First-principles data

According to r2SCAN, HfZr5Ga3N3 (space group Cm) has a mean nearest-neighbour (NN) distance of hafnium for a coordination number of 3 of 2.238 angstrom and a mean nearest-neighbour (NN) distance of zirconium for a coordination number of 3 of 2.269 angstrom.